Simulation summary

* Pt2NiCu2Al5 (space group Cm): MACE-MPA-0 (machine-learned potential) G<sub>Hill</sub> 64.01 GPa, VRH Young's modulus 165.8 GPa, VRH Poisson's ratio 0.295, longitudinal wave velocity of the polycrystalline aggregate 5.232 km/s, shear sound speed (polycrystalline) 2.820 km/s, Debye temperature Θ<sub>D</sub> from the average sound velocity 382.9 K
* HgF<sub>2</sub> (space group No. 62): DFT (LDA) G<sub>Hill</sub> 30.17 GPa, VRH Young's modulus 83.65 GPa, VRH Poisson's ratio 0.386, longitudinal wave velocity of the polycrystalline aggregate 3.881 km/s, shear sound speed (polycrystalline) 1.670 km/s, Debye temperature Θ<sub>D</sub> from the average sound velocity 244.0 K
* ordered CuIn<sub>0.5</sub>Ga<sub>0.5</sub>Se<sub>2</sub> (space group No. 82): PET-OMAD-S (machine-learned potential) G<sub>Hill</sub> 8.52 GPa, VRH Young's modulus 22.86 GPa, elastic tensor component C<sub>11</sub> 42.46 GPa, elastic tensor component C<sub>12</sub> 32.20 GPa, elastic tensor component C<sub>13</sub> 12.10 GPa, elastic tensor component C<sub>33</sub> 30.89 GPa
* AuZn5 (space group Cmmm): MACE-MPA-0 (machine-learned potential) G<sub>Hill</sub> 16.96 GPa, VRH Young's modulus 47.59 GPa, VRH Poisson's ratio 0.403, longitudinal wave velocity of the polycrystalline aggregate 3.310 km/s, shear sound speed (polycrystalline) 1.333 km/s, Debye temperature Θ<sub>D</sub> from the average sound velocity 181.5 K
* In2AlPAs2 (space group P3m1): PET-OMat-S+D3(BJ) (machine-learned potential) G<sub>Hill</sub> 29.68 GPa, VRH Young's modulus 76.93 GPa, elastic tensor component C<sub>11</sub> 107.3 GPa, elastic tensor component C<sub>12</sub> 42.94 GPa, elastic tensor component C<sub>13</sub> 36.39 GPa, elastic tensor component C<sub>33</sub> 119.9 GPa
* Cr<sub>2</sub>Rh<sub>3</sub>Cu (space group No. 123): SevenNet-0 (machine-learned potential) G<sub>Hill</sub> 39.54 GPa, VRH Young's modulus 111.9 GPa, elastic tensor component C<sub>11</sub> 274.8 GPa, elastic tensor component C<sub>12</sub> 167.3 GPa, elastic tensor component C<sub>13</sub> 216.2 GPa, elastic tensor component C<sub>33</sub> 234.7 GPa
* DyZnAl (space group No. 189): SevenNet-l3i5 (machine-learned potential) G<sub>Hill</sub> 22.63 GPa, VRH Young's modulus 61.31 GPa, elastic tensor component C<sub>11</sub> 92.84 GPa, elastic tensor component C<sub>12</sub> 51.49 GPa, elastic tensor component C<sub>13</sub> 62.48 GPa, elastic tensor component C<sub>33</sub> 96.80 GPa
* ZrSi<sub>3</sub>C<sub>4</sub> (space group No. 38), lattice parameters set to TiSi<sub>3</sub>C<sub>4</sub> values: DFT-PBEsol G<sub>Hill</sub> 76.28 GPa, VRH Young's modulus 207.2 GPa, VRH Poisson's ratio 0.358, longitudinal wave velocity of the polycrystalline aggregate 9.036 km/s, shear sound speed (polycrystalline) 4.248 km/s
* ordered SrTe<sub>0.25</sub>Se<sub>0.75</sub> (space group No. 74): PET-MAD-S 1.6+D3(BJ) (machine-learned potential) G<sub>Hill</sub> 28.64 GPa, VRH Young's modulus 70.34 GPa, highest Γ-point phonon frequency of the simulation cell 170.5 cm^-1, E − E(P4/mmm ordering) -1.878 meV/atom, VRH Poisson's ratio 0.228, longitudinal wave velocity of the polycrystalline aggregate 4.178 km/s
* ordered PbS<sub>0.25</sub>Se<sub>0.75</sub> (space group No. 166): PET-MAD-S 1.6 (machine-learned potential) G<sub>Hill</sub> 23.44 GPa, VRH Young's modulus 60.74 GPa, elastic tensor component C<sub>11</sub> 79.76 GPa, elastic tensor component C<sub>12</sub> 28.61 GPa, elastic tensor component C<sub>13</sub> 40.36 GPa, elastic tensor component C<sub>33</sub> 67.21 GPa
* Mn<sub>3</sub>Fe<sub>2</sub>Ni (space group No. 139): SevenNet-l3i5 (machine-learned potential) G<sub>Hill</sub> 58.95 GPa, VRH Young's modulus 149.2 GPa, elastic tensor component C<sub>11</sub> 261.3 GPa, elastic tensor component C<sub>12</sub> 16.51 GPa, elastic tensor component C<sub>13</sub> 84.06 GPa, elastic tensor component C<sub>33</sub> 107.7 GPa
* ordered HgS<sub>0.75</sub>Te<sub>0.25</sub> (space group No. 6), lattice parameters set to Cd<sub>4</sub>S<sub>3</sub>Te values: Stillinger-Weber (force field) G<sub>Hill</sub> 20.33 GPa, VRH Young's modulus 54.89 GPa, VRH Poisson's ratio 0.350, longitudinal wave velocity of the polycrystalline aggregate 3.334 km/s, shear sound speed (polycrystalline) 1.603 km/s, Debye temperature Θ<sub>D</sub> from the average sound velocity 179.0 K
* HfScLiCuSn4 (space group Pmm2): PET-OMat-S (machine-learned potential) G<sub>Hill</sub> 37.47 GPa, VRH Young's modulus 95.85 GPa, VRH Poisson's ratio 0.279, longitudinal wave velocity of the polycrystalline aggregate 3.978 km/s, shear sound speed (polycrystalline) 2.202 km/s, Debye temperature Θ<sub>D</sub> from the average sound velocity 266.2 K
* NaBaP (space group F-43m): DFT (LDA) G<sub>Hill</sub> 12.70 GPa, VRH Young's modulus 33.84 GPa, elastic tensor component C<sub>11</sub> 61.84 GPa, elastic tensor component C<sub>12</sub> 19.43 GPa, elastic tensor component C<sub>44</sub> 8.90 GPa
* ordered Mg<sub>0.25</sub>Hg<sub>0.75</sub>S<sub>0.5</sub>Se<sub>0.5</sub> (space group No. 160): PBEsol+D3(BJ) G<sub>Hill</sub> 10.03 GPa, VRH Young's modulus 28.50 GPa, elastic tensor component C<sub>11</sub> 78.98 GPa, elastic tensor component C<sub>12</sub> 53.87 GPa, elastic tensor component C<sub>13</sub> 47.92 GPa, elastic tensor component C<sub>33</sub> 81.83 GPa
* Mg2TeSe5 (space group C2/c): MACE-MPA-0 (machine-learned potential) G<sub>Hill</sub> 11.20 GPa, VRH Young's modulus 30.07 GPa, VRH Poisson's ratio 0.342, longitudinal wave velocity of the polycrystalline aggregate 3.224 km/s, shear sound speed (polycrystalline) 1.581 km/s, Debye temperature Θ<sub>D</sub> from the average sound velocity 177.4 K
* Mn<sub>2</sub>Co<sub>3</sub>GaS<sub>8</sub> (space group No. 166): DFT-r2SCAN (remark: not the ground state) G<sub>Hill</sub> 46.62 GPa, VRH Young's modulus 121.0 GPa, elastic tensor component C<sub>11</sub> 169.0 GPa, elastic tensor component C<sub>12</sub> 66.06 GPa, elastic tensor component C<sub>13</sub> 62.12 GPa, elastic tensor component C<sub>33</sub> 179.7 GPa
* PbTe<sub>2</sub> (space group No. 205): DFT-PBEsol G<sub>Hill</sub> 4.29 GPa, VRH Young's modulus 12.34 GPa, elastic tensor component C<sub>11</sub> 43.38 GPa, elastic tensor component C<sub>12</sub> 28.66 GPa, elastic tensor component C<sub>44</sub> 2.94 GPa, VRH Poisson's ratio 0.439
* Be<sub>2</sub>Ge<sub>2</sub>P<sub>3</sub>Bi (space group No. 5): PET-MAD-S 1.6 (machine-learned potential) G<sub>Hill</sub> 49.48 GPa, VRH Young's modulus 121.1 GPa, VRH Poisson's ratio 0.224, longitudinal wave velocity of the polycrystalline aggregate 5.333 km/s, shear sound speed (polycrystalline) 3.181 km/s, Debye temperature Θ<sub>D</sub> from the average sound velocity 387.8 K
* Bi<sub>2</sub>S<sub>2</sub>Te (space group No. 71): DFT-PBEsol G<sub>Hill</sub> 12.27 GPa, VRH Young's modulus 33.31 GPa, VRH Poisson's ratio 0.358, longitudinal wave velocity of the polycrystalline aggregate 2.951 km/s, shear sound speed (polycrystalline) 1.389 km/s
* BaOsF6 (space group R-3): DFT-PBEsol G<sub>Hill</sub> 13.04 GPa, VRH Young's modulus 34.40 GPa, elastic tensor component C<sub>11</sub> 51.16 GPa, elastic tensor component C<sub>12</sub> 17.97 GPa, elastic tensor component C<sub>13</sub> 17.67 GPa, elastic tensor component C<sub>33</sub> 83.00 GPa
* TaIrCu<sub>4</sub> (space group No. 216): PET-OMAD-S (machine-learned potential) G<sub>Hill</sub> 91.60 GPa, VRH Young's modulus 241.9 GPa, elastic tensor component C<sub>11</sub> 357.7 GPa, elastic tensor component C<sub>12</sub> 157.6 GPa, elastic tensor component C<sub>44</sub> 86.35 GPa, VRH Poisson's ratio 0.320
* Mn3CoAl4 (space group P4/mmm): MACE-MPA-0 (machine-learned potential) G<sub>Hill</sub> 83.56 GPa, VRH Young's modulus 209.5 GPa, elastic tensor component C<sub>11</sub> 254.3 GPa, elastic tensor component C<sub>12</sub> 68.98 GPa, elastic tensor component C<sub>13</sub> 115.5 GPa, elastic tensor component C<sub>33</sub> 173.4 GPa
* Nb<sub>3</sub>W<sub>6</sub>Mo<sub>2</sub> (space group No. 12): PET-OMat-S (machine-learned potential) G<sub>Hill</sub> 98.70 GPa, VRH Young's modulus 262.1 GPa, VRH Poisson's ratio 0.328, longitudinal wave velocity of the polycrystalline aggregate 5.185 km/s, shear sound speed (polycrystalline) 2.625 km/s, Debye temperature Θ<sub>D</sub> from the average sound velocity 343.5 K
* Mg8Pt4Pd2ZnCu (space group P2/m): PET-MAD-S 1.6 (machine-learned potential) G<sub>Hill</sub> 25.32 GPa, VRH Young's modulus 69.76 GPa, VRH Poisson's ratio 0.378, longitudinal wave velocity of the polycrystalline aggregate 3.838 km/s, shear sound speed (polycrystalline) 1.702 km/s, Debye temperature Θ<sub>D</sub> from the average sound velocity 228.7 K
* InFeIr<sub>2</sub> (space group No. 225): PET-OMat-S (machine-learned potential) G<sub>Hill</sub> 51.39 GPa, VRH Young's modulus 142.2 GPa, elastic tensor component C<sub>11</sub> 232.8 GPa, elastic tensor component C<sub>12</sub> 188.4 GPa, elastic tensor component C<sub>44</sub> 89.10 GPa, VRH Poisson's ratio 0.383
* ordered Mg<sub>0.25</sub>Hg<sub>0.75</sub>Se<sub>0.25</sub>Te<sub>0.75</sub> (space group No. 160): DFT-r2SCAN G<sub>Hill</sub> 14.23 GPa, VRH Young's modulus 38.29 GPa, elastic tensor component C<sub>11</sub> 65.93 GPa, elastic tensor component C<sub>12</sub> 32.75 GPa, elastic tensor component C<sub>13</sub> 26.71 GPa, elastic tensor component C<sub>33</sub> 67.42 GPa
* PtAg<sub>2</sub>Sn<sub>4</sub> (space group No. 12): PET-OMat-S (machine-learned potential) G<sub>Hill</sub> 20.83 GPa, VRH Young's modulus 56.55 GPa, VRH Poisson's ratio 0.358, longitudinal wave velocity of the polycrystalline aggregate 3.223 km/s, shear sound speed (polycrystalline) 1.518 km/s, Debye temperature Θ<sub>D</sub> from the average sound velocity 178.2 K
* Pd<sub>5</sub>Ag<sub>2</sub>S (space group No. 107): PET-OMat-S (machine-learned potential) G<sub>Hill</sub> 29.98 GPa, VRH Young's modulus 82.52 GPa, elastic tensor component C<sub>11</sub> 128.5 GPa, elastic tensor component C<sub>12</sub> 106.5 GPa, elastic tensor component C<sub>13</sub> 83.64 GPa, elastic tensor component C<sub>33</sub> 206.5 GPa
* CsCuC<sub>2</sub> (space group No. 123): SevenNet-0 (machine-learned potential) G<sub>Hill</sub> 13.92 GPa, VRH Young's modulus 35.09 GPa, elastic tensor component C<sub>11</sub> 19.49 GPa, elastic tensor component C<sub>12</sub> 9.11 GPa, elastic tensor component C<sub>13</sub> -4.87 GPa, elastic tensor component C<sub>33</sub> 283.2 GPa
* SrHfSb<sub>2</sub> (space group No. 166): MACE-MPA-0 (machine-learned potential) G<sub>Hill</sub> 31.34 GPa, VRH Young's modulus 78.24 GPa, elastic tensor component C<sub>11</sub> 93.88 GPa, elastic tensor component C<sub>12</sub> 24.82 GPa, elastic tensor component C<sub>13</sub> 38.51 GPa, elastic tensor component C<sub>33</sub> 75.27 GPa
* Sr<sub>3</sub>PbH<sub>2</sub> (space group No. 63), lattice parameters set to Ca<sub>3</sub>PbH<sub>2</sub> values: DFT-PBEsol G<sub>Hill</sub> 20.31 GPa, VRH Young's modulus 54.58 GPa, VRH Poisson's ratio 0.344, longitudinal wave velocity of the polycrystalline aggregate 3.758 km/s, shear sound speed (polycrystalline) 1.833 km/s, Debye temperature Θ<sub>D</sub> from the average sound velocity 220.1 K